DFT results

When the (100) surface plane of Ga2Zr3 in P4/mbm, tetragonal (d_slab = 10.9 Å) is calculated with r2SCAN meta-GGA (remark: doubtful: it includes the strain energy of another functional's geometry), the surface energy σ is 2.15 J m⁻². When an Ir substitutional on Rh (IrRh) (site 3 of 3) in B2LaRh6Y in P4/mmm, tetragonal (dopant: Ir, 16.7%) is calculated with DFT (PBE), the lattice parameter along the a axis is 4.248 Å, the lattice parameter c is 8.475 Å, the ⟨d⟩ from the doped site to its 2 NNs is 2.124 Å and the volume change per atom is 0.281 %.